| Crystal | Symmetry | Theory | Volume [Å³ per atom] |
|---|---|---|---|
| intermetallic Mg2Ir | I4/mmm, #139 | DFT (r2SCAN) | 16.5 |